DFT results

Formula & Space group & Theory & Modulus of the Fe atomic spin moment with SO coupling [Bohr magnetons] \\
\hline
monoclinic Bi3 Cr2 Fe1 O12 & C2/c & r2SCAN+U & 3.85 \\